Formula; Space group; System; Functional; Remark; Result
α-quartz silicon dioxide; P3₂21, #154; pair made of zirconium on the silicon site and an interstitial hydrogen atom, charge -1, atom: O with 1 Si at 1.63 Å and 1 Zr at 2.00 Å, 2.0 Å from the defect; DFT (r2SCAN); -; "Bader charge of O (ground state) -1.44 e; change in the Bader charge of O (from the perfect crystal) 0.18 e"
Si(111) surface with each outermost Si atom capped by one H atom; -; "O atom (in H2O4Ru; bonded to Ru, and to 2 Si of the surface; one of 2 alike) of reacted RuO4 (split into Ru (on Si), 2 × OH (with H from the slab, on Si) and 2 × O (on Si)), adsorbate coverage of 0.87 per nm²"; r2SCAN on r2SCAN+rVV10 geometries; other products may be lower; Bader charge of O (ground state) -1.58 e
a-InGaZnO₄ (6.9 OH/nm²); -; "surface O atom (bonded to H and Ga, and to Ta of the adsorbate; donating an H bond to O; 0.5 Å below the adsorbate-free surface's top heavy atom) beside intact adsorbed Ta(NMe2)5, adsorbate coverage of 0.86 per nm²"; r2SCAN on r2SCAN+rVV10 geometries; "one small patch, and a learned potential made the glass; the surface is metastable, as it has a lower form; at best metastable, as a reacted form is lower"; "Bader charge of O (ground state) -1.28 e; Bader charge of O (with the core hole, counting its charge) -0.88 e"
bixbyite indium(III) oxide; -; zinc on the indium site, defect charge -1, at the In position coordinated by 6 oxygen atoms at 2.18 Å; DFT (r2SCAN); -; "Bader charge of O (mean over 6 atoms 2.2 Å from the defect's centre) -1.28 e; Bader charge of In (mean over 6 atoms 3.3 Å from the defect's centre) 1.93 e; Bader charge of In (mean over 3 atoms 3.8 Å from the defect's centre) 1.93 e"
monoclinic HfO2; P21/c; interstitial H next to interstitial H, charge 0; DFT (r2SCAN); -; "Bader charge of O (one atom 4.7 Å from the defect's centre) -1.35 e; Bader charge of O (one atom 4.8 Å from the defect's centre) -1.35 e"
monoclinic zirconium dioxide; P2₁/c, #14; pair made of chlorine on the oxygen site and nitrogen on the oxygen site, O site (3 × Zr, 2.05–2.16 Å) + O site (4 × Zr, 2.15–2.27 Å), q = 0; DFT (r2SCAN); -; "Bader charge of O (one atom 4.5 Å from the defect's centre) -1.35 e; Bader charge of O (one atom 4.7 Å from the defect's centre) -1.35 e; Bader charge of O (one atom 5.3 Å from the defect's centre) -1.34 e"
HfZrO4; Pc; vacancy of Zr next to interstitial H, polar orthorhombic phase, Hf and Zr in alternate (001) planes, charge -1; DFT (r2SCAN); -; "Bader charge of O (one atom 1.6 Å from the defect's centre) -1.35 e; Bader charge of O (one atom 1.9 Å from the defect's centre) -0.64 e; Bader charge of O (one atom 2.0 Å from the defect's centre) -1.28 e; Bader charge of O (one atom 2.3 Å from the defect's centre) -1.28 e; Bader charge of O (one atom 2.4 Å from the defect's centre) -0.77 e; Bader charge of O (one atom 2.8 Å from the defect's centre) -1.32 e"
α-aluminum oxide; R3̄c, #167; platinum on the aluminum site, charge +1, atom: O with 3 Al at 1.89 to 2.06 Å and 1 Pt at 2.00 Å, 2.0 Å from the defect; DFT (r2SCAN); -; "Bader charge of O (ground state) -1.39 e; change in the Bader charge of O (from the perfect crystal) 0.28 e"
bare RuAl(110); -; "O atom (bonded to C, and to Ru of the surface; one of 2 alike) of intact adsorbed Co(CO)3(NO), coverage 1.00 per nm²"; r2SCAN on r2SCAN+rVV10 geometries; at best metastable, as a reacted form is lower; "Bader charge of O (ground state) -1.11 e; Bader charge of O (with the core hole, counting its charge) -0.75 e; adsorbate's gain of Bader electrons with the core hole (which overstates the charge transfer) 0.89; range of the initial-state O 1s shifts over the like atoms (highest less lowest) 0.06 eV"
rutile stannic oxide; P4₂/mnm, #136; pair made of fluorine on the oxygen site and indium on the tin site, charge 0, atom: O with 2 Sn at 2.02 to 2.04 Å and 1 In at 2.14 Å, 2.1 Å from the defect; DFT (r2SCAN); -; "Bader charge of O (ground state) -1.28 e; change in the Bader charge of O (from the perfect crystal) 0.01 e"
(2×2)-O_fcc/Ir(111) at θ_O = 0.25; -; "O atom (in C5MoO5; bonded to C; O-C 1.13 Å) of reacted Mo(CO)6 (split into C5MoO5 (on Ir and O) and CO (on Ir)), adsorbate coverage of 0.98 per nm²"; r2SCAN on r2SCAN+rVV10 geometries; other products may be lower; Bader charge of O (ground state) -1.07 e
α-quartz germania; P3₁21, #152; pair made of a vacancy on the oxygen sublattice and an interstitial hydrogen atom, net charge +1 e; DFT (r2SCAN); the vacancy's electrons may be shared out unevenly; "Bader charge of O (mean over 2 atoms 2.9 Å from the defect's centre) -1.25 e; Bader charge of Ge (one atom 3.0 Å from the defect's centre) 2.51 e; Bader charge of Ge (one atom 3.3 Å from the defect's centre) 2.51 e; Bader charge of O (one atom 3.4 Å from the defect's centre) -1.24 e; Bader charge of O (one atom 3.7 Å from the defect's centre) -1.25 e; Bader charge of Ge (one atom 3.8 Å from the defect's centre) 2.52 e"
hydroxylated (001) face of anatase-phase TiO₂ bearing 4.7 terminal OH groups per square nanometer; -; O atom (bonded to H and C, and to Ti of the surface) of intact adsorbed iPrOH, adsorbate coverage of 0.78 per nm²; r2SCAN on r2SCAN+rVV10 geometries; the real surface's full reconstruction is left out; "Bader charge of O (ground state) -1.19 e; Bader charge of O (with the core hole, counting its charge) -0.76 e; adsorbate's gain of Bader electrons with the core hole (which overstates the charge transfer) 0.16"
bare W(110) slab; -; O atom (bonded to C, and to 3 W of the surface) of intact adsorbed acetone, adsorbate coverage of 0.88 per nm²; r2SCAN on r2SCAN+rVV10 geometries; -; "Bader charge of O (ground state) -1.14 e; Bader charge of O (with the core hole, counting its charge) -0.75 e; adsorbate's gain of Bader electrons with the core hole (which overstates the charge transfer) 0.62"
zincite (zinc(II) oxide); -; pair made of fluorine on the oxygen site and a vacancy on the oxygen sublattice, charge +1, atom: O with 4 Zn at 1.93 to 2.00 Å, 3.1 Å from the defect; DFT (r2SCAN); -; "Bader charge of O (ground state) -1.26 e; change in the Bader charge of O (from the perfect crystal) 0.01 e"